First-principles data

When an Al substitutional on Si in CaMnRuSi2 [I-4m2] (sublattice concentration 1/10) is calculated with DFT-PBEsol, the density of states within about 0.4 eV of the Fermi level is 0.557 states/eV per atom, the spin polarisation near the Fermi level is -9.51 %, the net spin moment of the cell is 11.8 μB and the largest spin moment on one atom is 2.491 μB.
We ran AM05 on a neutral Cu vacancy in Pd2CuIn [P4/mmm] (32-site supercell) and found that its density of states within about 0.4 eV of the Fermi level is 0.261 states/eV per atom.